First-principles data

| formula | case | theory | remark | net charge on Si from ground-state IAO population analysis [e] |
|---|---|---|---|---|
| heterostructure of SiO2 on 4H-SiC with (11-20) substrate orientation | Si atom (bonded to 4 C at 1.87 to 1.95 Å; 3.0 Å from the defect's centre; 3.8 Å into the 4H-SiC from the interface) at a Si vacancy (charge -1; spin moment 1 μB; 2.2 Å into the 4H-SiC from the interface) in a stack | HSE06 | one small model of the interface; includes a wider rearrangement of the stack; atoms move off their sites | 1.04 |